Calculated properties

LiCuSb (P63mc) by SevenNet-0 (machine-learned potential) (remark: doubtful: it relaxed to a cell whose proportions differ from the given one's by over 8%) -> volume 18 Å³ per atom